PET-OMat-S (machine-learned potential) run on Ta3NbN4 in Imm2 finished: B_0 = 337 GPa